Computed values

tantalum(IV) carbide (Fm-3m), free-standing [110] nanowire (d = 1.27 nm), longitudinal transport at 300 K, one 36-atom Ta18C18 unit per period / RPBE on rescaled r²SCAN geometries (remark: not checked against measurements; functionals differ widely on its moments; its moments gain little, and may vanish with more k-points; another spin state competes) / ballistic conductance 8.97 G₀ / ballistic conductance per cross-sectional area 0.540 ×10¹⁵ S/m² / ratio to the bulk's ballistic conductance per area 0.510 / ratio to the bulk's conductivity (at the same constant relaxation time) 0.202